Simulation summary

PBEsol gives Mg2TiSiO6 (R3) (+1% uniaxial strain along [0001]) (remark: doubtful: it includes the strain energy of another functional's geometry) a total energy per atom referenced to zero strain of 2.159 meV per atom. PET-MAD-S 1.6 (machine-learned potential) gives HfSiC2 (Cm) (+1.2% shear strain between [001] and [010]) a total energy per atom referenced to zero strain of 0.262 meV per atom and a shear stress σ_s of 0.489 GPa. GFN1-xTB (tight binding) predicts that MnP-type NiSi (Pnma) (-1.5% biaxial strain in the (100) plane, other dimensions held) (remark: doubtful: it relaxed to a cell whose proportions differ from the given one's by over 8%) has a total energy per atom referenced to zero strain of 3.499 meV per atom and an average in-plane normal stress (+ tensile, − compressive) of -3.023 GPa. WC predicts that SnSi4 (Cm, no. 8) (-1% (010) biaxial strain) has a total energy per atom referenced to zero strain of 2.463 meV per atom and an average in-plane normal stress (+ tensile, − compressive) of -1.752 GPa. PBE gives Si6GeC5 (P31m, no. 157) (-2% (0001) biaxial strain) (remark: doubtful) a total energy per atom referenced to zero strain of 15.41 meV per atom. MACE-MPA-0 (machine-learned potential) gives Al4CoRh2Ru (P4mm, no. 99) (-0.75% (001) biaxial strain) a total energy per atom referenced to zero strain of 1.747 meV per atom and an average in-plane normal stress (+ tensile, − compressive) of -2.857 GPa. PET-OMat-S (machine-learned potential) predicts that α-zinc phosphide (P4_2/nmc, no. 137) (+1.5% (100) biaxial strain) has a total energy per atom referenced to zero strain of 3.233 meV per atom and an average in-plane normal stress (+ tensile, − compressive) of 1.817 GPa. PBEsol gives LuScTa2O8 (P2) (-3% uniaxial strain along [001]) a total energy per atom referenced to zero strain of 7.238 meV per atom and a σ (uniaxial, tension positive) of -6.284 GPa. PET-OMAD-S (machine-learned potential) gives Al9Sr5 (R-3m, no. 166) (+2% biaxial (0001) strain at constant perpendicular cell length) a total energy per atom referenced to zero strain of 6.413 meV per atom and an average in-plane normal stress (+ tensile, − compressive) of 2.053 GPa. PBEsol gives Ga2InScO6 (R3, no. 146) (+0.75% (0001) biaxial strain) a total energy per atom referenced to zero strain of 1.194 meV per atom and an average in-plane normal stress (+ tensile, − compressive) of 2.841 GPa. r2SCAN+rVV10 predicts that TiPBr (P-6m2, no. 187) (-0.75% (0001) biaxial strain) has a total energy per atom referenced to zero strain of 1.473 meV per atom and an average in-plane normal stress (+ tensile, − compressive) of -1.206 GPa. PET-MAD-S 1.6 (machine-learned potential) gives AlTi2La3O9 (P4/mmm, no. 123) (+2% (100) biaxial strain) a total energy per atom referenced to zero strain of 9.925 meV per atom and an average in-plane normal stress (+ tensile, − compressive) of 6.586 GPa. PET-OMAD-S (machine-learned potential) predicts that Mg14LiSbO16 (P4/mmm, no. 123) (+1.5% biaxial (110) strain at constant perpendicular cell length) has a total energy per atom referenced to zero strain of 4.929 meV per atom and an average in-plane normal stress (+ tensile, − compressive) of 5.180 GPa. PBEsol predicts that anatase (titania) (+2% (001) biaxial strain) has a total energy per atom referenced to zero strain of 8.092 meV per atom and an average in-plane normal stress (+ tensile, − compressive) of 5.818 GPa. PBEsol predicts that a sheet of SnTiS4 (in-plane strain: +2.4%, biaxial) has a total energy per atom referenced to zero strain of 9.526 meV per atom and an average in-plane stress σ_2D (+ tensile, − compressive) of 1.891 N/m. PET-OMat-S (machine-learned potential) predicts that MoWGe2Si2 (Cm, no. 8) (+1% (001) biaxial strain) has a total energy per atom referenced to zero strain of 3.923 meV per atom and an average in-plane normal stress (+ tensile, − compressive) of 4.257 GPa. MS2 predicts that B1 indium(III) nitride (-1.5% (001) biaxial strain) has a total energy per atom referenced to zero strain of 7.877 meV per atom and an average in-plane normal stress (+ tensile, − compressive) of -6.137 GPa. PET-OMAD-S (machine-learned potential) predicts that a sheet of SnZnBr6 (in-plane strain: +4%, biaxial) has a total energy per atom referenced to zero strain of 12.99 meV per atom and an average in-plane stress σ_2D (+ tensile, − compressive) of 1.039 N/m. PET-OMat-S (machine-learned potential) predicts that CdHgS2 (P3m1) (-1% uniaxial strain along [11-20]) has a total energy per atom referenced to zero strain of 0.358 meV per atom and a σ (uniaxial, tension positive) of -0.456 GPa. PBE+D3(BJ) gives Sn3HfS7Se (Pm, no. 6) (uniaxial strain ∥ [100]: +2%) a total energy per atom referenced to zero strain of 2.834 meV per atom and a σ (uniaxial, tension positive) of 2.022 GPa. EAM (force field) gives PdNi9Al2 (P4/mmm) (-3% biaxial strain in the (001) plane, other dimensions held) a total energy per atom referenced to zero strain of 22.17 meV per atom and an average in-plane normal stress (+ tensile, − compressive) of -10.85 GPa. vdW-DF-cx gives a sheet of PbFI (+0.75% biaxial strain in its plane) a total energy per atom referenced to zero strain of 0.649 meV per atom and an average in-plane stress σ_2D (+ tensile, − compressive) of 0.442 N/m. r2SCAN gives In2Sb2Se3Te3 (Imm2, no. 44) ([001] axis strained by -3%, remaining dimensions unchanged) a total energy per atom referenced to zero strain of 5.693 meV per atom and a σ (uniaxial, tension positive) of -2.175 GPa. PET-MAD-S 1.6 (machine-learned potential) predicts that Zr4Hf3C2N5 (I4mm, no. 107) (+1.6% biaxial (001) strain at constant perpendicular cell length) has a total energy per atom referenced to zero strain of 10.31 meV per atom and an average in-plane normal stress (+ tensile, − compressive) of 8.144 GPa. SevenNet-l3i5 (machine-learned potential) predicts that AlGaIn2O6 (Cm, no. 8) (-1.2% (100) biaxial strain) has a total energy per atom referenced to zero strain of 1.923 meV per atom and an average in-plane normal stress (+ tensile, − compressive) of -2.106 GPa. r2SCAN+D3(BJ) gives RuO4 (ruthenium(VIII) oxide) (C2/c, no. 15) (-0.75% (100) biaxial strain) a total energy per atom referenced to zero strain of 0.420 meV per atom and an average in-plane normal stress (+ tensile, − compressive) of -0.273 GPa. HSE06 gives Tl8C4Te2SeS (R3m, no. 160) (-1% (11-20) biaxial strain) (remark: doubtful: it includes the strain energy of another functional's geometry) a total energy per atom referenced to zero strain of -5.401 meV per atom. MACE-MPA-0 (machine-learned potential) predicts that In5CdLi6 (P3m1, no. 156) (-2.4% biaxial (0001) strain at constant perpendicular cell length) has a total energy per atom referenced to zero strain of 7.081 meV per atom and an average in-plane normal stress (+ tensile, − compressive) of -2.559 GPa. PET-MAD-S 1.6 (machine-learned potential) predicts that shandite Sn2Ni3S2 (+2% (11-20) biaxial strain) has a total energy per atom referenced to zero strain of 4.784 meV per atom and an average in-plane normal stress (+ tensile, − compressive) of 2.186 GPa. PBE+D3(BJ) gives ZrSSe (P3m1, no. 156) (uniaxial strain ∥ [11-20]: -1.2%) a total energy per atom referenced to zero strain of 1.276 meV per atom and a σ (uniaxial, tension positive) of -1.443 GPa. rev-vdW-DF2 predicts that NbTaAg2O6 (R3, no. 146) (+2% biaxial (0001) strain at constant perpendicular cell length) has a total energy per atom referenced to zero strain of 10.14 meV per atom and an average in-plane normal stress (+ tensile, − compressive) of 6.240 GPa. PET-OMat-S (machine-learned potential) gives Ni4Co4Si3Ge (Pm, no. 6) (uniaxial strain ∥ [010]: +2%) a total energy per atom referenced to zero strain of 3.135 meV per atom and a σ (uniaxial, tension positive) of 4.583 GPa.